trigonal Li2FeO2 (P-3m1) | DFT-PBEsol | net magnetic moment 0.80 μB/atom
orthorhombic Co2Pt2CuNi (Pmm2), (1,1) superlattice | DFT (LDA) | net magnetic moment 0.83 μB/atom